Simulation summary

Calculations on Eu12Pd6Ge (Im-3, #204) with PBE+U yield a lattice parameter a of 10.65 Å.